HSE06 hybrid DFT gives the point defect P(O) in α-tellurium(IV) oxide (P41212) (remark: this charge state isn't settled) a distance from the P atom to its nearest neighbour, O (charge +3) of 1.51 Å, a displacement of the P atom from the lattice site (charge +3) of 1.93 Å, a distance from the P atom to its nearest neighbour, O (charge +1) of 1.51 Å and a displacement of the P atom from the lattice site (charge +1) of 1.83 Å.